Simulation summary

A surface Hf atom (bonded to 6 O, and to O of the adsorbate; 2.0 Å below the adsorbate-free surface's top heavy atom) beside reacted SiMe3(OMe) (split into C3H9Si (on O) and CH3O (on Hf)) on hydroxylated (-111) surface of monoclinic HfO2 with 2.3 terminal and 2.3 bridging OH groups per nm² (adsorbed at a surface density of 0.76 × 10¹⁴ per cm²) was studied in r2SCAN+rVV10 (remark: other products may be lower), where its smallest bond length d(Hf–O) equals 2.08 angstrom, its maximum bond distance r_max(Hf–O) equals 2.27 angstrom and its Hf–O bond length to the adsorbate equals 2.06 angstrom.